Simulation summary

[DFT (r2SCAN)] O-site N in amorphous In-Ga mixed oxide ([In]:[Ga] = 1:5), mean across sites (remark: a learned potential made the glass; not checked against measurements, and a related check on crystals missed; a single hole may be bound too weakly): effective correlation energy U = 0.38 eV
[HSE06 ΔSCF on r2SCAN geometries] m-HfO2, pair made of an Al-on-Hf substitution and the Li interstitial, charge 0, atom: Al with 5 O at 1.82 to 2.01 Å and 1 Li at 2.37 Å, part of the defect (remark: such values missed their lab check, which had only other elements): core-level Al 2p binding-energy shift (relative to Al on Hf's site at charge -1) = 0.08 eV